Crystal & Symmetry & System & Functional & Result & measured \\
\hline
MnTl2Br6 & Fm-3m & - & DFT-PBEsol & formation enthalpy -0.8 eV per atom & - \\
wurtzite BP & P63mc & (10-10) surface, 11.0 Å film & DFT-PBEsol & computed bandgap 0.5 eV & bulk BP (F-43m): band gap 2.1 eV \\
AlIn3P2Sb2 & Cmm2 & - & DD-r2SCANH & computed widest band gap in the vicinity of the Fermi level 0.810 eV; computed HOMO-LUMO energy gap ΔE_HL 0.810 eV & - \\
RhAu2Bi4 & C2/m & - & DFT-HSE06 & DOS within ~0.4 eV of E_F 0.393 states/eV per atom & - \\